Calculated properties

With LAK on r²SCAN geometries, we obtain for a Zn atom (bonded to 4 O at 1.86 to 2.06 Å) in a-InGaZnO4 at a low density of 5.53 g/cm³ (defect-free, quenched sample 6) (remark: such values missed their lab check; a learned potential made the glass) a QCC C_Q for Zn-67 of -23.9 MHz.